[HSE06@PBE] Mo1 S5 Se3 W3 (P3m1, No. 156): calculated widest gap near the Fermi level = 1.025 eV, calculated gap between filled and empty levels = 1.025 eV